Calculated properties

Compound; Symmetry; System; Functional; Volume per atom [Å³ per atom]
Na5CsAs2; Immm, no. 71; -; MACE-MPA-0 (machine-learned potential); 33.7
Pt3Pd5V4; C2, no. 5; biaxially strained by +1.5% in the (001) plane; DFT-r2SCAN; 14.4